Crystal, Symmetry, Functional, Remark, Direct-transition absorption onset at α = 1 × 10⁴ cm⁻¹ [eV], Computed absorption edge offset above Eg [eV], Direct-transition absorption onset at α = 10 × 10⁴ cm⁻¹ [eV], Direct-transition absorption coefficient α(589 nm) [per μm], Ideal PCE at 0.5 μm absorber thickness (direct transitions only) [%]
CsScVF6, Imma, r²SCAN+U shifted to the HSE06 gap, -, 3.18, 0.41, 3.55, 0.00, 2.9
K3La3PuO8, R-3m, r²SCAN shifted to the HSE06 gap, -, 3.41, 0.26, 5.45, 0.00, 1.0
langasite Ba3Fe3NbSi2O14, -, r²SCAN+U shifted to the HSE06 gap, -, 4.27, 0.25, 4.56, 0.00, 0.0
Sr2Bi2O5, "Ima2, orthorhombic", r²SCAN shifted to the HSE06 gap, -, 3.03, 0.35, 3.60, 0.00, 4.5
gadolinium tantalate (GdTaO4), "Cmc2_1, orthorhombic", r²SCAN shifted to the HSE06 gap, -, 5.38, 0.28, 5.74, 0.00, 0.0
RbScTi2O6, C2/c, r²SCAN shifted to the HSE06 gap, -, 4.93, 0.04, 5.22, 0.00, 0.0
Na4GeS4, P-421c, r²SCAN shifted to the HSE06 gap, -, 3.91, 0.36, 4.32, 0.00, 0.4
PaO(AsO4), "C2/c, monoclinic", r²SCAN shifted to the HSE06 gap, -, 5.45, 0.38, 5.87, 0.00, 0.0
SrCa2Sc6O12, "P-3, trigonal", r²SCAN shifted to the HSE06 gap, -, 5.16, 0.60, 6.29, 0.00, 0.0
MgFeV(P2O7)2, P1, r²SCAN+U shifted to the HSE06 gap, -, 2.88, 0.01, 4.45, 0.00, 2.8
RbTa3O6(TeO3)2, "Pbcm, orthorhombic", r²SCAN shifted to the HSE06 gap, -, 4.83, 0.47, 5.26, 0.00, 0.0
TlMgBr2Cl, "P4/mmm, tetragonal", r²SCAN+rVV10 shifted to the HSE06 gap, -, 4.54, 0.17, 5.15, 0.00, 0.0
CsCeSn2Cl8, "P-1, triclinic", r²SCAN+U shifted to the HSE06 gap, -, 5.37, 1.15, 6.22, 0.00, 0.0
C22H40N2O4, "P-1, triclinic", r²SCAN+rVV10 shifted to the HSE06 gap, -, 4.79, 0.01, 5.60, 0.00, 0.0
Ba2Sm2Fe4O11, "Cmmm, orthorhombic", r²SCAN+U shifted to the HSE06 gap, 4f levels left out, 3.63, 0.26, 3.76, 0.00, 0.7
Ca6Si6O17(OH)2, "P-1, triclinic", r²SCAN shifted to the HSE06 gap, -, 6.78, 0.53, 8.19, 0.00, 0.0